DFT results

At the PET-OMAD-S (machine-learned potential) level, YSi2 (I4/mmm, #139) shows an enthalpy of formation of -0.33 eV per atom. At the r2SCAN+D3(BJ)-ATM level, Mg3HfZr2Ir3Al3 (Imm2, #44) (remark: doubtful) shows a CBM effective mass of 1.27 m_e.